First-principles data

Compound	System	Theory	Remark	Stable charge with the Fermi level at the VBM of GaN [e]	Stable charge with the Fermi level at the CBM of GaN [e]
N dangling bond backed by three Ga, with the N replaced by Se, near the Si3N4/polar GaN interfaces	at a depth of 1.0 Å in GaN, measured from interface 2 between its N face (000-1) and Si3N4	TASK	one site in one model; shallow levels aren't counted	2	0.00
interstitial O near the interface of SiO2 on the polar faces of GaN	0.2 Å into the GaN from interface 1, the Ga face, (0001), of GaN against SiO2, bonded to 4 Ga at charge +2, bonded to 3 Ga at charge -2	HISS	one site in one model; shallow levels aren't counted; includes a wider rearrangement of the stack; the defect moves or rebonds away from this site; its depth differs with its charge	2	-2